Computed values

SmCo2Si2 (I4/mmm), (116) surface, no spin by PBEsol -> work function 3.95 eV
O<sub>4</sub>Ti<sub>3</sub>(0 0 1) surface (I4/mmm, tetragonal), sites: 1 by RPA, on RPBE's structures -> adsorption energy of H in the RPA 0.07 eV